surface-hydroxylated m-ZrO2(-111) (4.5 OH_br/nm²), surface Zr atom (bonded to 6 O, and to S of the adsorbate; 1.2 Å below the adsorbate-free surface's top heavy atom) beside reacted BuSH (split into C4H9S (on Zr) and H (on O)), coverage 0.75 per nm² / PBEsol ΔSCF on r2SCAN+rVV10 geometries (remark: its lab check passed, but had no case like this; other products may be lower; less sure for a transition metal in a compound) / core-level Zr 3d5/2 binding-energy shift (relative to the substrate's own line) -0.07 eV